transition-state theory on r2SCAN+rVV10 (no better than guessing on published processes) run on bare Si0.5Ge0.5(100), with buckled dimers (p(2×2)) versus amorphous SiO2 with 4.1 OH per nm², initial uptake of (tert-butyl)phosphine with no inhibitor, precursor at 10 Pa (remark: this method missed its lab check on sticking probabilities; first steps on ideal surfaces, not a film's selectivity; one patch of a glass that a learned potential made; the limits are for a further step that takes 1 s or no time; the slab has a lower form; this approach missed its lab check on selectivity; uptake on SiO2 may be too low; uptake on bare SiGe may be too low) finished: lower limit of the log10 uptake rate ratio (bare SiGe to SiO2) at 400 °C = 15.6, lower limit of the log10 uptake rate ratio (bare SiGe to SiO2) at 500 °C = 12.0, lower limit of the log10 uptake rate ratio (bare SiGe to SiO2) at 600 °C = 9.2, upper limit of log10 uptake-rate selectivity for bare SiGe over SiO2 at 400 °C = 20.6, upper limit of log10 uptake-rate selectivity for bare SiGe over SiO2 at 500 °C = 18.5, upper limit of log10 uptake-rate selectivity for bare SiGe over SiO2 at 600 °C = 16.9